Calculated properties

monoclinic ScSbSe3 (P21/m, monoclinic) (ε = +2% along [100], all other strain components zero) was studied in TASK, where its calculated band gap equals 1.2 eV.